Calculated properties

DFT-r2SCAN gives V_Rh–V_Si complex in Rh2Si (Pnma) (remark: this method missed its lab check on diffusion in compounds; a lower path may exist) an a-axis diffusion barrier of 1.34 eV, an activation energy for diffusion along a (formation + migration), stoichiometric crystal at 300 °C of 4.05 eV, a migration energy along the b axis of 1.09 eV, a Qb (formation plus migration), stoichiometric composition at 300 °C of 3.81 eV, an Em (∥ b) from the lowest metastable minimum on the path of 1.06 eV and an Em along c of 1.34 eV.
LC-ωPBE-D3(BJ)/SMD//B3LYP-D4 with no outer waters gives the aqueous half-reaction [Mn(OH)2(H2O)4]⁺ + H⁺ + e⁻ ⇌ [Mn(OH)(H2O)5]⁺ (remark: the same calculation in ωB97M-V/SMD missed its lab check; the method's mean absolute error on like measurements is 0.44 V) a standard reduction potential vs. SHE of 1.14 V.
PBE0-D3(BJ)//ωB97X-D3(BJ) gives the gas-phase dissociative ionization e⁻ + TiCl(OEt) → Ti(OEt)⁺ + Cl + 2 e⁻ (remark: not checked against measurements) a thermochemical onset at 0 K of 11.24 eV.
r²SCAN+rVV10 gives monoclinic (P21/c) ZrO2 with Sc on 6.25% of cation sites and F on 3.12% of anion sites (stress-free, one quasi-random Zr30Sc2O62F2 cell) an effective coordination number of scandium of 6.8, a d_mean(Sc), bond length of 2.147 angstrom, an effective coordination number of zirconium of 6.7, a d_mean(Zr), bond length of 2.140 angstrom, an effective coordination number of oxygen of 3.5 and a d_mean(O), bond length of 2.140 angstrom.
DFT-r2SCAN gives an O atom (bonded to 2 In and 1 Ga; 2.86 Å from the defect) at interstitial H (charge -1; as a hydroxyl; nearest metals In at 2.6 Å, In at 2.6 Å, Ga at 2.7 Å, Ga at 2.8 Å and In at 2.8 Å) in underdense amorphous InGaZnO4 of density 5.24 g/cm³ (remark: such values missed their lab check; a learned potential made the glass; metals trap two of the electrons, and in HSE06 such forms are almost never as stable as charge +1) an oxygen-17 quadrupolar coupling C_Q of 4.00 MHz and a quadrupole asymmetry parameter η of 0.43.
a mean-field microkinetic model on RPBE//rev-vdW-DF2 (worse than guessing on published processes) gives the thermal ALD cycle NbBr5 → purge → SiH2Cl2 → purge for NbSi2 on the Si-terminated (10-12) surface of NbSi2 (doses: 10 Pa for 2 s then 100 Pa for 10 s, with 5 s purges) (remark: this model missed its lab check; some by-products' volatility is assumed; saturation is unsure, as dense layers rebuild the surface; no growth of NbSi2; that may be false, as this functional puts deposition too far uphill) a net growth per cycle (GPC) of Nb at 100 °C of -0.080 atoms/nm² and a net growth per cycle (GPC) of Si at 100 °C of -0.16 atoms/nm².
r²SCAN + harmonic transition-state theory predicts that O vacancy near the amorphous Al2O3/amorphous In3GaZn2O8 interface (0.4 Å into the amorphous In3GaZn2O8 from interface 1, total charge 0, reaction: the O vacancy + H2 → 2 H on its cations) (remark: one path at one site in one model; only H's modes are counted; no tunnelling; not checked against measurements) has a deuterium kinetic isotope effect (kH/kD) on the forward rate constant at 125 °C of 4.2, a deuterium kinetic isotope effect (kH/kD) on the forward rate constant at 400 °C of 2.8, a reverse H/D kinetic isotope effect at 125 °C of 2.6 and a reverse H/D kinetic isotope effect at 400 °C of 1.9.
HSE06 ΔSCF on r²SCAN geometries gives an O atom (neighbours Ga at 1.89 Å (which has 5 O), In at 2.03 Å (4 O), In at 2.17 Å (5 O); 2.61 Å from the defect) at an O vacancy (charge +2; the missing O was bonded to 4 In; nearest metals In at 2.4 Å, Ga at 2.4 Å, In at 2.6 Å, In at 2.7 Å and In at 2.7 Å) in amorphous In-Ga-Zn oxide (In:Ga:Zn = 3:1:1) (remark: not checked against measurements; a learned potential made the glass; the structure isn't a minimum in HSE06; without the cell's charged background, about 0.2 eV higher per unit of positive charge) an O 1s chemical shift in binding energy, referenced to the average of all O sites in the defect-free film of 0.88 eV.
RPBE//rev-vdW-DF2 gives the reaction SiHF* → SiH* + F* on Ni/Si-terminated NiSi(111) (remark: not checked against measurements) a reaction energy relative to isolated adsorbed species, without coadsorbate interactions of -0.83 eV.
rev-vdW-DF2 gives CH3C(CH2)N on the Al/Ni-terminated (110) surface of NiAl a shortest C–Al bond length between adsorbate and surface of 2.05 angstrom, a shortest C–Ni bond length between adsorbate and surface of 2.27 angstrom, a shortest N–Al bond length between adsorbate and surface of 1.86 angstrom, a shortest N–Ni bond length between adsorbate and surface of 1.97 angstrom, a C–H bond length in the adsorbate of 1.10 angstrom and a longest carbon-carbon bond length in the adsorbate of 1.51 angstrom.
ωB97M-V without VV10//ωB97X-D3(BJ) predicts that gaseous AlH(PH3) (name: hydrido(phosphine)aluminium) has a dipole moment of 2.71 D.
DFT-r2SCAN predicts that substitutional Sb on the Si site at the coherent C54 TiSi2(001)/O-terminated α-quartz SiO2(0001) interface (most stable site, one solute atom per 0.59 nm², matched at 1:1 surface cells, rotated by 0.1°, SiO2 strained by -2.9% and -3.4%, with a the shortest axis and c the longest) (remark: an idealized interface, with no sites tried inside the SiO2) has a nearest Si neighbour distance from the Sb solute of 2.77 angstrom, a nearest Ti neighbour distance from the Sb solute of 2.83 angstrom, a nearest O neighbour distance from the Sb solute of 3.26 angstrom, a q_Bader of the Sb solute of -0.47 e and a Sb solute Voronoi volume of 20.5 Å3.
optB88-vdW//rev-vdW-DF2 gives CF3C(O)2CHC(O)O* → CF3C(O)O* + CHC(O)O* on Cu(111) (remark: the same calculation in rev-vdW-DF2 missed its lab check) an ETS − EIS, with the adsorbed reactant as initial state of 0.69 eV.
r²SCAN ΔSCF gives a vacancy on the Si sublattice in sinoite (Si2N2O) (charge 0, atom: N with 2 N at 1.30 to 1.33 Å, part of the defect) (remark: such values missed their lab check; less sure, as charge may have moved towards the hole) a ΔBE(N 1s) vs. defect-free bulk of 3.83 eV and a core-hole screening component of the nitrogen 1s XPS chemical shift vs. the defect-free crystal of -0.93 eV.
r²SCAN + dilute-defect thermodynamics with r²SCAN vibrations predicts that La on Si's site paired with interstitial Si in LaSi2 (I41/amd) (lowest such form found) (remark: not checked against measurements) has a log10 of the equilibrium defect concentration per lattice site at 400 °C in the stoichiometric crystal of -48.7, a log₁₀ of the thermal-equilibrium defect concentration per lattice site at 400 °C for an 0.2 at.% La excess of -41.6 and a log₁₀ of the thermal-equilibrium defect concentration per lattice site at 400 °C for an 0.2 at.% Si excess of -52.3.
DFT-r2SCAN predicts that the Σ5 (310)[001] symmetric tilt grain boundary in CsCl-type RhAl (remark: not checked against measurements) has a grain boundary formation energy of 1.503 J m⁻² and a ΔV/A of 0.47 angstrom.
detailed balance with unit sticking on r²SCAN+rVV10//rev-vdW-DF2 gives MoO2F2 adsorbed on the Mo(321) surface (remark: the same calculation in rev-vdW-DF2 missed its lab check on binding energies; some starts fell apart, so it may be short-lived) a log10 of the desorption rate constant in s⁻¹ at 200 °C of -43.6, a log10 of the desorption rate constant in s⁻¹ at 300 °C of -32.8 and a log10 of the desorption rate constant in s⁻¹ at 400 °C of -25.3.
ωB97X-D3(BJ) predicts that gaseous RhF5⁻ (doublet, anion of: rhodium pentafluoride) has a zero-point vibrational energy (ZPVE) of 0.285 eV, a lowest normal-mode frequency (harmonic) of 167 cm-1 and an ω_max (harmonic) of 676 cm-1.
a collision-limit estimate on ωB97M-V//PBE0-D3(BJ) predicts that the gas-phase reaction BMe2(NEtMe) → BMe2 + NEtMe (remark: not checked against measurements) has a log10 of an upper bound on the high-pressure rate constant in s⁻¹ at 200 °C of -36.7, a log10 of an upper bound on the high-pressure rate constant in s⁻¹ at 300 °C of -26.7 and a log10 of an upper bound on the high-pressure rate constant in s⁻¹ at 400 °C of -19.7.
CCSD(T)//ωB97X-D3(BJ) predicts that the gas-phase dissociative electron attachment e⁻ + Ti(NMe2) → Ti + NMe2⁻ (remark: not checked against measurements; a ground state's spin is unsure) has a thermochemical onset at 0 K of 2.31 eV.
rev-vdW-DF2 predicts that NH on Si-terminated t-MoSi2(112) (1.24 nm² cell) (remark: the surface itself rearranges) has a Φ(θ = 7.3 nm⁻²) of 3.35 eV, an average net Bader charge on each adsorbate at 7.3 nm^-2 of -1.48 e, a Φ(θ = 9.7 nm⁻²) of 3.29 eV, an average net Bader charge on each adsorbate at 9.7 nm^-2 of -1.47 e, a Φ(θ = 12.1 nm⁻²) of 3.07 eV and an average net Bader charge on each adsorbate at 12.1 nm^-2 of -1.49 e.
ωB97M-V/SMD//B3LYP-D4 with no outer waters gives [Cd(HO2)3(H2O)2]- in aqueous media (distorted trigonal bipyramidal, singlet, ligand bound by 3 O, protonated at O ×3; ligand, in any protonation state: peroxide) an intrinsic atomic orbital partial charge on cadmium of 1.54 e, an average IAO charge per HO2 ligand of -0.82 e, a mean q_IAO per H₂O ligand of -0.05 e and a most positive IAO partial charge among the hydrogen atoms of 0.419 e.
DFT-HSE06 predicts that Cu adatom on a freestanding 1T-phase PtSe2 monolayer (remark: such sites, shapes and spins missed their lab check) has a height of the Cu atom above the outermost atomic plane (q = 0) of 0.95 angstrom, a Cu Bader charge, charge state 0 of 0.42 e, a μ_spin, net, at charge -1 of 0.0 μB, a minimum Cu–Se distance for defect charge -1 of 2.31 angstrom, a height of the Cu atom above the outermost atomic plane (q = -1) of 0.38 angstrom and a Cu Bader charge, charge state -1 of 0.37 e.
rev-vdW-DF2 gives interstitial C at the coincidence interface of C54 TiSi2(001) with two sheets of graphene (one solute atom per 0.59 nm², matched at 1:4 surface cells, rotated by 0.1°, graphene strained by -2.8% and -3.4%, with a the shortest axis and c the longest) (remark: not checked against measurements; an idealized interface, with no sites tried inside the graphene) a ground-state-site segregation energy from an interstitial site in bulk TiSi2 (negative if energetically favourable) of -1.42 eV.
PBE0-D3(BJ)//ωB97X-D3(BJ) gives the gas-phase dissociative ionization e⁻ + SnMe2F2 → SnMeF2⁺ + CH3 + 2 e⁻ (remark: not checked against measurements) a thermochemical onset at 0 K of 11.20 eV.
HSE06 on r²SCAN geometries gives Sb-doped β-Ga2O3 (C2/m, 8.33% of Ga sites substituted, 3.2×10²¹ cm⁻³) (periodic array of neutral dopants, site beside 6 O, at the undoped r2SCAN lattice, site symmetry m, no spin-orbit coupling) (remark: not checked against measurements) a calculated undoped host band gap of 4.151 eV and a calculated eigenvalue gap between occupied and empty bands of the doped system on the k-mesh used of 2.315 eV.
r²SCAN+rVV10 gives wurtzite AlN with Y on 8.33% of the cation sites ((0001) film at +1% biaxial strain, one quasi-random Al44Y4N48 cell, single domain) a piezoelectric tensor component e33 at fixed internal coordinates of -0.41 C/m2, an internal-relaxation part of the piezoelectric stress coefficient e33 of 2.31 C/m2 and a C33 (clamped-ion) of 420 GPa.
r²SCAN-D4/SMD//B3LYP-D4 gives the NH3-aided reaction of Si(NH2)2F-NHSiH3 (SiN cluster model) with liquid water to break the Si-N bond (3 further explicit waters, etchant at 1 mol/L, associative path) (remark: this method missed its lab check) a G(reactant complex) − G(separated reactants) at 25 °C of 23.3 kJ/mol, a relative Gibbs energy of TS1 (Si-O bond forming and H transfer, 25 °C, separated reactants taken as zero) of 41.6 kJ/mol, a Gibbs free energy of the first intermediate (adduct) relative to the separated reactants at 25 °C of 12.9 kJ/mol, a Gibbs free energy of the second intermediate (adduct) relative to the separated reactants at 25 °C of -27.8 kJ/mol, an Int3 adduct free energy vs. free reactants (25 °C) of -13.1 kJ/mol and a Gibbs free energy change at 25 °C from the separated reactants to transition state 4 (H-transfer step) of 12.8 kJ/mol.
r²SCAN+rVV10 gives the reaction Ru(chd)(CO)3 → Ru(chd)(CO)2* + CO (neutral ligand's displacement; chd = 1,3-cyclohexadiene) on hydroxylated m-HfO2(-111) with 2.3 terminal and 2.3 bridging OH groups per nm² (1.31 nm² cell) a R(Ru-O) in the transition-state geometry, new bond of 2.67 angstrom, a TS bond length of the Ru–C bond that is cleaved of 2.49 angstrom and a lower bound on the TS imaginary frequency of 124 cm-1.
B2GP-PLYP-D3(BJ)//ωB97X-D3(BJ) gives the gas-phase dissociation ZrCl3(NEt2) → ZrCl3 + NEt2 (remark: not checked against measurements) a BDE at 0 K of 4.05 eV.
RPBE//rev-vdW-DF2 predicts that the (100) facet of CoSi, Co/Si-terminated, with adsorbed CN (1.17 nm² cell) (remark: not checked against measurements; the surface itself rearranges; at best metastable in rev-vdW-DF2; lies above a mixture of thinner and denser layers in rev-vdW-DF2) has an average formation energy per adsorbate at a coverage of 10.2 nm⁻², relative to gas-phase CH4, NH3 and H2 of 3.46 eV.
RPBE on rescaled r²SCAN geometries predicts that an interstitial F atom in Ti (P63/mmc) (under 1 bar of F2, if no compound forms) (remark: not checked against measurements; beyond the dilute limit, so only a formal value) has a log10 of the equilibrium concentration of dissolved F in atoms per host atom at 100 °C of 36.7, a log10 of the equilibrium concentration of dissolved F in atoms per host atom at 400 °C of 18.4 and a log10 of the equilibrium concentration of dissolved F in atoms per host atom at 800 °C of 10.0.